r²SCAN+D3(BJ) gives a nanosheet of As2S2Se (P2_1/c) (thickness 1 layer) an electron affinity χ of 3.52 eV.

LDA gives the neutral Va_{In} defect (site 1 of 6) in In6GaP4As3 (P1) (28 atoms/cell) a calculated E_LUMO − E_HOMO of 0.000 eV.

rVV10 predicts that Ca2MnI6 (R-3) has a second-order elastic constant C44 of 6.52 GPa, a highest spin moment of any atom of 4.535 μB and a Poisson's ratio (Voigt–Reuss–Hill average) of 0.284.

Experimentally, AlSb (F-43m) has an ionisation energy of 5.2 eV. HISS+SOC predicts that aluminum antimonide(100) surface (P4_2/mnm) (film 11.2 angstroms in thickness) has an ionization potential (IP) of 5.41 eV.

optB88-vdW gives HfTaAg (P4/nmm) a density of states N(E) averaged over approximately EF ± 0.4 eV of 0.811 states/eV per atom.

HSE06 predicts that Ru3CuAl2 (P-3m1) has a calculated band-gap energy of 0.00 eV.

r2SCAN predicts that Ag3Al5(010) surface (Cm) (film 7.3 angstroms in thickness) has a mean NN distance of 2.684 Å, a distance between the top and bottom atomic planes of the slab of 5.910 Å and a shortest interatomic distance of 2.648 Å.

PBEsol gives LaSc2AlO6 (R3) a second-order elastic constant C44 of 78.81 GPa, a Poisson's ratio (Voigt–Reuss–Hill average) of 0.284, a longitudinal sound velocity vl (polycrystalline) of 7.569 km s⁻¹, a transverse wave speed cT in a polycrystalline solid of 4.158 km s⁻¹ and a Debye temperature from elastic constants of 613.3 K.